Simulation summary

Q: What does r²SCAN+U give for MgFeCr4O8 [F-43m]?
A: The calculated Kane parameter Ep for the transition across the lowest direct bandgap is 0.29 eV, the calculated offset of the absorption edge above Eg is 0.10 eV, the optical anisotropy Δn (589 nm) is 0.175 and the refractive index n (λ = 589 nm) is 2.35.

Task: estimate the r2SCAN result for Zn2GaO2N [Cmc21].
Answer: calculated Kane parameter Ep for the transition across the lowest direct bandgap 1.75 eV

Task: estimate the r²SCAN+U result for Cu5V2O10 [P21/c] (gap: HSE06, wavelength: 589, thickness: 30).
Answer: calculated Kane parameter Ep for the transition across the lowest direct bandgap 0.02 eV

Q: What does r2SCAN give for Ba3MgTaNbO9 [P3m1] (gap: HSE06, wavelength: 589, thickness: 500)?
A: The calculated Kane parameter Ep for the transition across the lowest direct bandgap is 0.00 eV.

Task: estimate the r2SCAN result for lithium indium telluride [I-42d].
Answer: calculated Kane parameter Ep for the transition across the lowest direct bandgap 2.88 eV

Task: estimate the r2SCAN result for ZnSn3Nb2O9 [Cm] (gap: HSE06, wavelength: 589, thickness: 500).
Answer: calculated Kane parameter Ep for the transition across the lowest direct bandgap 0.25 eV

Task: estimate the r2SCAN result for cesium zirconate [Cmcm] (gap: HSE06, wavelength: 589, thickness: 500).
Answer: calculated Kane parameter Ep for the transition across the lowest direct bandgap 0.41 eV

Q: What does r2SCAN give for ZnGa2GeN4 [I-42m]?
A: The calculated Kane parameter Ep for the transition across the lowest direct bandgap is 3.42 eV.

Task: estimate the r²SCAN+U result for ScMoO4 [Pbcn].
Answer: calculated Kane parameter Ep for the transition across the lowest direct bandgap 0.00 eV, calculated offset of the absorption edge above Eg 0.19 eV, optical anisotropy Δn (589 nm) 0.488 and refractive index n (λ = 589 nm) 2.39

Task: estimate the r²SCAN+rVV10 result for MnInAlS4 [R3m].
Answer: calculated Kane parameter Ep for the transition across the lowest direct bandgap 0.00 eV

Q: What does r²SCAN+U give for Fe7Ti3O15 [Cc]?
A: The calculated Kane parameter Ep for the transition across the lowest direct bandgap is 0.00 eV, the calculated offset of the absorption edge above Eg is 0.25 eV, the optical anisotropy Δn (589 nm) is 0.221 and the refractive index n (λ = 589 nm) is 2.96.

Q: What does r2SCAN give for Al2O3 [Pbcn]?
A: The calculated Kane parameter Ep for the transition across the lowest direct bandgap is 4.31 eV.

Q: What does r²SCAN+U give for potassium tetrachromate [Pc]?
A: The calculated Kane parameter Ep for the transition across the lowest direct bandgap is 0.00 eV, the calculated offset of the absorption edge above Eg is 0.27 eV, the optical anisotropy Δn (589 nm) is 0.103 and the refractive index n (λ = 589 nm) is 2.33.

Task: estimate the r2SCAN result for BiScO4 [P2/c].
Answer: calculated Kane parameter Ep for the transition across the lowest direct bandgap 0.45 eV

Q: What does r²SCAN+rVV10 give for β-AgVO3 [Cm]?
A: The calculated Kane parameter Ep for the transition across the lowest direct bandgap is 0.01 eV.

Q: What does r2SCAN give for Cd3Te2Se [Cc]?
A: The calculated Kane parameter Ep for the transition across the lowest direct bandgap is 7.24 eV.

Task: estimate the r²SCAN+rVV10 result for Cu2GeTeSe2 [Cmc21] (gap: G0W0, wavelength: 248, thickness: 500).
Answer: calculated Kane parameter Ep for the transition across the lowest direct bandgap 4.10 eV

Q: What does r²SCAN+rVV10 give for GaAlN2 [Pna21]?
A: The calculated Kane parameter Ep for the transition across the lowest direct bandgap is 4.22 eV.

Q: What does r2SCAN give for Bi2Te4O11 [C2/c] (gap: HSE06, wavelength: 589, thickness: 500)?
A: The calculated Kane parameter Ep for the transition across the lowest direct bandgap is 1.22 eV.

Q: What does r2SCAN give for CuHgInTe3 [C2221]?
A: The calculated Kane parameter Ep for the transition across the lowest direct bandgap is 6.51 eV.

Task: estimate the r2SCAN result for wolframite-type magnesium tungstate [P2/c] (gap: HSE06, wavelength: 1000, thickness: 500).
Answer: calculated Kane parameter Ep for the transition across the lowest direct bandgap 1.17 eV

Q: What does r²SCAN+rVV10 give for Sr3AlSb3 [Cmce]?
A: The calculated Kane parameter Ep for the transition across the lowest direct bandgap is 0.00 eV.

Task: estimate the r2SCAN result for dibarium trisilicate [P21/c] (gap: HSE06, wavelength: 589, thickness: 500).
Answer: calculated Kane parameter Ep for the transition across the lowest direct bandgap 0.39 eV

Task: estimate the r2SCAN result for ilmenite-type cadmium metagermanate.
Answer: calculated Kane parameter Ep for the transition across the lowest direct bandgap 1.38 eV

Task: estimate the r2SCAN result for MgZn3S4 [P-43m].
Answer: calculated Kane parameter Ep for the transition across the lowest direct bandgap 10.61 eV

Q: What does r²SCAN+rVV10 give for Cu2HgSiS4 [I-42m]?
A: The calculated Kane parameter Ep for the transition across the lowest direct bandgap is 2.27 eV.

Q: What does r2SCAN give for NaLiTe [Pnma]?
A: The calculated Kane parameter Ep for the transition across the lowest direct bandgap is 3.70 eV.

Task: estimate the r2SCAN result for RbPbIO6 [P312].
Answer: calculated Kane parameter Ep for the transition across the lowest direct bandgap 0.02 eV

Q: What does r²SCAN+U give for cupromolybdite (Cu3Mo2O9) (gap: HSE06, wavelength: 248, thickness: 500)?
A: The calculated Kane parameter Ep for the transition across the lowest direct bandgap is 0.03 eV.

Task: estimate the r²SCAN+rVV10 result for Al2SiTe [P-3m1].
Answer: calculated Kane parameter Ep for the transition across the lowest direct bandgap 0.00 eV

Q: What does r2SCAN give for zincblende cadmium sulfide [F-43m]?
A: The calculated Kane parameter Ep for the transition across the lowest direct bandgap is 8.55 eV.

Q: What does r²SCAN+U give for spinel cadmium ferrite (gap: HSE06, wavelength: 589, thickness: 30)?
A: The calculated Kane parameter Ep for the transition across the lowest direct bandgap is 0.04 eV.